formula & space group & theory & result \\
\hline
La$_2$ZnGe$_2$ & No. 12 & DFT-r2SCAN & electrons per atom (filled shells, La 5d) 2.2; band centre from the Fermi level (filled shells, La 5d) -2.01 eV; electrons per atom (filled shells, La 4f) 0.1; band centre from the Fermi level (filled shells, La 4f) -1.47 eV; electrons per atom (filled shells, Zn 3d) 9.9; band centre from the Fermi level (filled shells, Zn 3d) -7.63 eV \\
Ba$_2$IrAuC & No. 123 & DFT-r2SCAN & electrons per atom (filled shells, C 2p) 3.6; band centre from the Fermi level (filled shells, C 2p) -3.03 eV \\
CdGa$_2$I$_2$Br$_2$ & No. 12 & r2SCAN+rVV10 & electrons per atom (filled shells, Cd 4d) 10; band centre from the valence band top (filled shells, Cd 4d) -8.19 eV; electrons per atom (filled shells, Ga 4s) 1.9; band centre from the valence band top (filled shells, Ga 4s) -3.19 eV; electrons per atom (filled shells, Ga 4p) 1.0; electrons per atom (filled shells, I 5p) 5.4 \\
Rb$_6$MnS$_4$ & No. 186 & r2SCAN+rVV10 & electrons per atom (filled shells, Rb 4p) 6.0; band centre from the valence band top (filled shells, Rb 4p) -11.24 eV; electrons per atom (filled shells, Mn 3d) 5.4; band centre from the valence band top (filled shells, Mn 3d) -2.07 eV; electrons per atom (filled shells, S 3p) 5.4; band centre from the valence band top (filled shells, S 3p) -1.41 eV \\
PtIr$_5$S$_8$ & No. 216 & DFT-r2SCAN & electrons per atom (filled shells, Pt 5d) 8.8; band centre from the Fermi level (filled shells, Pt 5d) -3.33 eV; electrons per atom (filled shells, Ir 5d) 7.6; band centre from the Fermi level (filled shells, Ir 5d) -3.26 eV; electrons per atom (filled shells, S 3p) 4.3; band centre from the Fermi level (filled shells, S 3p) -5.27 eV \\
Co2PtSi2 & P4/mbm & DFT-r2SCAN & electrons per atom (filled shells, Co 3d) 8.1; band centre from the Fermi level (filled shells, Co 3d) -2.07 eV; electrons per atom (filled shells, Pt 5d) 9.0; band centre from the Fermi level (filled shells, Pt 5d) -4.08 eV; electrons per atom (filled shells, Si 3p) 2.9; band centre from the Fermi level (filled shells, Si 3p) -5.32 eV \\
Ge2 Pr1 Rh2 & #139 & DFT-r2SCAN & electrons per atom (filled shells, Ge 4p) 2.8; band centre from the Fermi level (filled shells, Ge 4p) -3.73 eV \\
La$_3$Cu$_2$Au & No. 164 & DFT-r2SCAN & electrons per atom (filled shells, La 5d) 2.3; band centre from the Fermi level (filled shells, La 5d) -1.96 eV; electrons per atom (filled shells, La 4f) 0.2; band centre from the Fermi level (filled shells, La 4f) -1.55 eV; electrons per atom (filled shells, Cu 3d) 9.7; band centre from the Fermi level (filled shells, Cu 3d) -2.93 eV \\
C$_{12}$H$_{24}$HgI$_2$O$_6$ & No. 12 & r2SCAN+rVV10 & electrons per atom (filled shells, O 2p) 4.4; band centre from the valence band top (filled shells, O 2p) -3.63 eV; electrons per atom (filled shells, I 5p) 5.5; band centre from the valence band top (filled shells, I 5p) -0.55 eV \\
TlPm(SeO$_4$)$_2$ & No. 12 & DFT-r2SCAN & electrons per atom (filled shells, Tl 6s) 2.0; band centre from the valence band top (filled shells, Tl 6s) -1.73 eV; electrons per atom (filled shells, Tl 6p) 0.4; band centre from the valence band top (filled shells, Tl 6p) -2.43 eV; electrons per atom (filled shells, Pm 5d) 1.1; band centre from the valence band top (filled shells, Pm 5d) -3.33 eV \\
Au$_2$Zn$_2$Ga & No. 59 & DFT-r2SCAN & electrons per atom (filled shells, Au 5d) 9.7; band centre from the Fermi level (filled shells, Au 5d) -5.24 eV; electrons per atom (filled shells, Zn 3d) 10; band centre from the Fermi level (filled shells, Zn 3d) -7.55 eV; electrons per atom (filled shells, Ga 4s) 1.5; band centre from the Fermi level (filled shells, Ga 4s) -6.48 eV \\
Zr$_2$N & No. 164 & DFT-r2SCAN & electrons per atom (filled shells, Zr 4d) 2.7; band centre from the Fermi level (filled shells, Zr 4d) -2.09 eV; electrons per atom (filled shells, N 2p) 4.1; band centre from the Fermi level (filled shells, N 2p) -4.96 eV \\
Zr$_4$C$_2$PS & No. 187 & DFT-r2SCAN & electrons per atom (filled shells, S 3p) 4.6; band centre from the Fermi level (filled shells, S 3p) -4.99 eV \\
La$_4$SiSbN & No. 63 & r2SCAN+rVV10 & electrons per atom (filled shells, Sb 5s) 1.5; band centre from the Fermi level (filled shells, Sb 5s) -9.42 eV; electrons per atom (filled shells, Sb 5p) 3.7; band centre from the Fermi level (filled shells, Sb 5p) -2.65 eV; electrons per atom (filled shells, N 2p) 3.8; band centre from the Fermi level (filled shells, N 2p) -3.31 eV \\
ZrTaCo$_2$ & No. 38 & DFT-r2SCAN & electrons per atom (filled shells, Zr 4d) 3.2; band centre from the Fermi level (filled shells, Zr 4d) -2.35 eV; electrons per atom (filled shells, Ta 5d) 4.0; band centre from the Fermi level (filled shells, Ta 5d) -2.42 eV; electrons per atom (filled shells, Co 3d) 7.9; band centre from the Fermi level (filled shells, Co 3d) -2.03 eV \\
Pd$_5$AgGe & No. 123 & DFT-r2SCAN & electrons per atom (filled shells, Ge 4p) 2.6; band centre from the Fermi level (filled shells, Ge 4p) -4.29 eV \\
Li$_2$PuCl$_6$ & No. 136 & r2SCAN+U & electrons per atom (filled shells, Pu 6d) 2.2; electrons per atom (filled shells, Pu 5f) 4.8; band centre from the valence band top (filled shells, Pu 5f) -1.65 eV; electrons per atom (filled shells, Cl 3p) 5.4; band centre from the valence band top (filled shells, Cl 3p) -1.48 eV \\
Y$_5$Ge$_2$Sb & No. 140 & DFT-r2SCAN & electrons per atom (filled shells, Sb 5s) 1.5; band centre from the Fermi level (filled shells, Sb 5s) -9.93 eV; electrons per atom (filled shells, Sb 5p) 3.8; band centre from the Fermi level (filled shells, Sb 5p) -3.19 eV \\
ScCd$_2$Sn & No. 123 & DFT-r2SCAN & electrons per atom (filled shells, Sc 3d) 2.2; band centre from the Fermi level (filled shells, Sc 3d) -1.72 eV; electrons per atom (filled shells, Cd 4d) 10; band centre from the Fermi level (filled shells, Cd 4d) -9.41 eV; electrons per atom (filled shells, Sn 5s) 1.6; band centre from the Fermi level (filled shells, Sn 5s) -7.77 eV \\
Fr$_2$KCrF$_6$ & No. 225 & r2SCAN+U & electrons per atom (filled shells, K 3p) 6.0; band centre from the valence band top (filled shells, K 3p) -11.86 eV; electrons per atom (filled shells, Cr 3d) 3.9; band centre from the valence band top (filled shells, Cr 3d) -1.88 eV; electrons per atom (filled shells, F 2p) 5.7; band centre from the valence band top (filled shells, F 2p) -3.21 eV \\
Gd$_4$Zr$_3$O$_{12}$ & No. 2 & DFT-r2SCAN & electrons per atom (filled shells, O 2p) 4.9; band centre from the valence band top (filled shells, O 2p) -1.94 eV \\
TiNi$_4$Zn & No. 216 & DFT-r2SCAN & electrons per atom (filled shells, Ti 3d) 3.0; band centre from the Fermi level (filled shells, Ti 3d) -2.43 eV; electrons per atom (filled shells, Ni 3d) 8.9; band centre from the Fermi level (filled shells, Ni 3d) -2.30 eV; electrons per atom (filled shells, Zn 3d) 10; band centre from the Fermi level (filled shells, Zn 3d) -7.50 eV \\
PbSbO2Cl & Cmcm & DFT-r2SCAN & electrons per atom (filled shells, Sb 5p) 1.5; band centre from the valence band top (filled shells, Sb 5p) -3.68 eV; electrons per atom (filled shells, O 2p) 5.0; band centre from the valence band top (filled shells, O 2p) -3.43 eV; electrons per atom (filled shells, Cl 3p) 5.5; band centre from the valence band top (filled shells, Cl 3p) -2.27 eV \\
La$_5$PtZn$_2$ & No. 55 & DFT-r2SCAN & electrons per atom (filled shells, La 5d) 2.4; band centre from the Fermi level (filled shells, La 5d) -1.57 eV; electrons per atom (filled shells, La 4f) 0.2; band centre from the Fermi level (filled shells, La 4f) -1.38 eV; electrons per atom (filled shells, Pt 5d) 8.8; band centre from the Fermi level (filled shells, Pt 5d) -3.69 eV \\
Co$_3$ZnAl$_4$ & No. 123 & DFT-r2SCAN & electrons per atom (filled shells, Co 3d) 8.1; band centre from the Fermi level (filled shells, Co 3d) -2.07 eV; electrons per atom (filled shells, Zn 3d) 9.9; band centre from the Fermi level (filled shells, Zn 3d) -8.45 eV; electrons per atom (filled shells, Al 3p) 2.5; band centre from the Fermi level (filled shells, Al 3p) -4.56 eV \\
ThPo$_2$I$_2$ & No. 12 & r2SCAN+rVV10 & electrons per atom (filled shells, Th 6d) 2.5; electrons per atom (filled shells, Th 5f) 0.6; band centre from the valence band top (filled shells, Th 5f) -1.51 eV; electrons per atom (filled shells, Po 6p) 4.1; band centre from the valence band top (filled shells, Po 6p) -1.92 eV; electrons per atom (filled shells, I 5p) 5.2 \\
Ru2MoSi & P4/mmm & DFT-r2SCAN & electrons per atom (filled shells, Ru 4d) 7.4; band centre from the Fermi level (filled shells, Ru 4d) -3.01 eV; electrons per atom (filled shells, Mo 4d) 5.0; band centre from the Fermi level (filled shells, Mo 4d) -2.67 eV; electrons per atom (filled shells, Si 3p) 2.6; band centre from the Fermi level (filled shells, Si 3p) -5.01 eV \\
Ag$_3$Zn$_{13}$ & No. 38 & DFT-r2SCAN & electrons per atom (filled shells, Ag 4d) 9.9; band centre from the Fermi level (filled shells, Ag 4d) -5.68 eV; electrons per atom (filled shells, Zn 3d) 10; band centre from the Fermi level (filled shells, Zn 3d) -7.96 eV \\
YMgCuIn & F-43m & DFT-r2SCAN & electrons per atom (filled shells, In 5p) 2.9; band centre from the Fermi level (filled shells, In 5p) -2.38 eV \\
CaCd$_2$P$_2$ & No. 164 & DFT-r2SCAN & electrons per atom (filled shells, Cd 4d) 10; band centre from the valence band top (filled shells, Cd 4d) -8.88 eV; electrons per atom (filled shells, P 3p) 4.8; band centre from the valence band top (filled shells, P 3p) -2.40 eV \\
Y$_3$CSe$_2$ & No. 71 & DFT-r2SCAN & electrons per atom (filled shells, Y 4d) 2.0; electrons per atom (filled shells, C 2p) 3.4; band centre from the Fermi level (filled shells, C 2p) -2.19 eV; electrons per atom (filled shells, Se 4p) 4.6; band centre from the Fermi level (filled shells, Se 4p) -4.72 eV \\
Pt$_5$Zn$_4$Ga & No. 123 & DFT-r2SCAN & electrons per atom (filled shells, Pt 5d) 9.2; band centre from the Fermi level (filled shells, Pt 5d) -3.67 eV; electrons per atom (filled shells, Zn 3d) 10; band centre from the Fermi level (filled shells, Zn 3d) -7.52 eV; electrons per atom (filled shells, Ga 4s) 1.0; band centre from the Fermi level (filled shells, Ga 4s) -8.53 eV \\